Computed values

tetragonal LaY4Ag (P4/mmm) by optB86b-vdW -> density of states within about 0.2 eV of the Fermi energy 1.589 states/eV per atom
cubic Fe2Rh (Fd-3m) by rev-vdW-DF2 -> density of states within about 0.2 eV of the Fermi energy 1.475 states/eV per atom, near-E_F spin polarization 55.15 %, highest spin magnetic moment among all atomic sites 1.890 μ_B
hcp Cd (P63/mmc) by PBEsol+D3 (remark: doubtful: the k-mesh, or the interpolation on it, may be too coarse) -> density of states within about 0.2 eV of the Fermi energy 0.202 states/eV per atom, average v_F 15.07 10⁵ m/s
tetragonal Ta4C (I41/amd) by HSE06 -> density of states within about 0.2 eV of the Fermi energy 0.310 states/eV per atom
cubic AgLaYAl (F-43m), using the MgLaYAl cell parameters by LAK -> density of states within about 0.2 eV of the Fermi energy 0.739 states/eV per atom, average v_F 2.480 10⁵ m/s
hexagonal TiZnGe (P-6m2) by MS2 -> density of states within about 0.2 eV of the Fermi energy 0.698 states/eV per atom, average v_F 3.050 10⁵ m/s
monoclinic InGa2AlN2As2 (Pm), at p = 6 GPa by r2SCAN -> density of states within about 0.2 eV of the Fermi energy 0.118 states/eV per atom
orthorhombic NbSi2 (Cmcm), -1.2% (001) biaxial strain by rSCAN -> density of states within about 0.2 eV of the Fermi energy 0.374 states/eV per atom
Mg3Ti2Ru (P4/mmm) by HSE06 -> density of states within about 0.2 eV of the Fermi energy 0.820 states/eV per atom
trigonal CuPd (P3m1), using the RhPd cell parameters by vdW-DF3-opt2 -> density of states within about 0.2 eV of the Fermi energy 0.626 states/eV per atom, average v_F 5.190 10⁵ m/s
orthorhombic TaRuPtNi (Pmmm) by HSE06 -> density of states within about 0.2 eV of the Fermi energy 0.580 states/eV per atom, average v_F 3.685 10⁵ m/s
orthorhombic Hf2ZrGa3 (Cmmm) by PBEsol -> density of states within about 0.2 eV of the Fermi energy 0.653 states/eV per atom, arithmetic mean of the Voigt and Reuss shear moduli 59.05 GPa, E_VRH 152.5 GPa, VRH Poisson's ratio 0.291, polycrystalline longitudinal sound velocity 4.434 km s⁻¹, transverse acoustic velocity v_T in polycrystalline form 2.407 km s⁻¹
cubic Cu3AsSe4 (P-43m) by v2-sregTM -> density of states within about 0.2 eV of the Fermi energy 0.393 states/eV per atom
tetragonal BaMgPt2Zn (I-4m2) by SCAN -> density of states within about 0.2 eV of the Fermi energy 0.335 states/eV per atom
trigonal VTiSiC3 (P3m1), applied [11-20]–[1-100] shear of +2.4% by HSE06 -> density of states within about 0.2 eV of the Fermi energy 0.253 states/eV per atom, strain energy per atom 2.401 meV per atom, τ 2.794 GPa
orthorhombic Sn3SiGe4 (Pmm2), at p = 6 GPa by rMS-RPBEl -> density of states within about 0.2 eV of the Fermi energy 0.039 states/eV per atom
tetragonal Fe6ZnGe (P4/mmm), +0.8% (001) biaxial strain by LDA -> density of states within about 0.2 eV of the Fermi energy 0.654 states/eV per atom, near-E_F spin polarization -2.71 %, highest spin magnetic moment among all atomic sites 2.352 μ_B
tetragonal Zr2AgSi (P4/mmm), using the Zr2AgAl cell parameters by WC -> density of states within about 0.2 eV of the Fermi energy 0.775 states/eV per atom, average v_F 3.748 10⁵ m/s
tetragonal PdCo8 (I4/mmm), +2% (001) biaxial strain by r2SCAN -> density of states within about 0.2 eV of the Fermi energy 0.734 states/eV per atom, near-E_F spin polarization -62.85 %, highest spin magnetic moment among all atomic sites 1.996 μ_B, strain energy per atom 5.290 meV per atom, mean in-plane stress (negative in compression) 3.543 GPa
tetragonal La2Rh4ZnGe3 (P-4m2) by optB88-vdW -> density of states within about 0.2 eV of the Fermi energy 0.684 states/eV per atom
cubic BaNbO3 by WC -> density of states within about 0.2 eV of the Fermi energy 0.242 states/eV per atom
trigonal InGa2PSb2 (P3m1), using the InGa2PAs2 cell parameters by r2SCAN -> density of states within about 0.2 eV of the Fermi energy 0.075 states/eV per atom
TaTiW2 (P2/m) by SG4 -> density of states within about 0.2 eV of the Fermi energy 1.116 states/eV per atom, average v_F 3.904 10⁵ m/s
Sc2ZrZn (P4/mmm) by MS-B86bl (remark: doubtful: the average over energy may be far from the value at the Fermi level itself, and can even change the other way) -> density of states within about 0.2 eV of the Fermi energy 0.997 states/eV per atom
cubic InSnSb (F-43m) by r2SCAN -> density of states within about 0.2 eV of the Fermi energy 0.643 states/eV per atom, average v_F 9.751 10⁵ m/s
tetragonal Cu3In (I4/mmm) by optB88-vdW -> density of states within about 0.2 eV of the Fermi energy 0.283 states/eV per atom, average v_F 12.25 10⁵ m/s
tetragonal Pt2CuZn5 (I4/mmm) by r2SCAN+rVV10 -> density of states within about 0.2 eV of the Fermi energy 0.296 states/eV per atom
SrSi2 (R-3m) by HSE06 -> density of states within about 0.2 eV of the Fermi energy 0.137 states/eV per atom
rhombohedral Nb2Mn3Si (R-3m) by PBEsol -> density of states within about 0.2 eV of the Fermi energy 1.044 states/eV per atom, near-E_F spin polarization 48.59 %, arithmetic mean of the Voigt and Reuss shear moduli 105.9 GPa, E_VRH 276.8 GPa, elastic constant C11 372.9 GPa, elastic constant C12 190.4 GPa
ScZn2Al (P4/mmm), on the lattice of ScZn2Ga by r2SCAN -> density of states within about 0.2 eV of the Fermi energy 0.567 states/eV per atom, average v_F 5.842 10⁵ m/s, direction-averaged Drude plasma frequency 6.269 eV, ħω_p,ab 6.220 eV, bare c-axis plasma frequency ω_p,c 6.364 eV, directionally averaged resistivity–mean free path product 8.966 10⁻¹⁶ Ω m²
YCuMnGe2 (I-4m2) by r2SCAN+rVV10 -> density of states within about 0.2 eV of the Fermi energy 0.396 states/eV per atom, near-E_F spin polarization -36.53 %, highest spin magnetic moment among all atomic sites 3.621 μ_B
cubic MgYScAl (F-43m) by rSCAN -> density of states within about 0.2 eV of the Fermi energy 0.593 states/eV per atom, average v_F 3.550 10⁵ m/s